non-crystalline InGaZnO₄, H atom (neighbours Zn at 1.61 Å (which has 4 O), In at 1.98 Å (4 O); nearest O at 2.42 and 2.44 Å) with the most spin in its sphere at interstitial H (charge 0; as H on metal; nearest metals Zn at 1.6 Å, In at 2.0 Å, Zn at 2.5 Å, Zn at 2.7 Å and Ga at 3.0 Å) by LAK on r2SCAN geometries (remark: a learned potential made the glass; the structure isn't a minimum in HSE06; this form is never the stable one in HSE06) → atomic s spin population ρ_s in the PAW sphere 0.120 electrons